Computed values

FrCuMnF6 (P-1) by r2SCAN+U => energy separation between the spin-up and spin-down valence band maxima 0.16 eV, opposite-spin CBM relative to the overall CBM 0.08 eV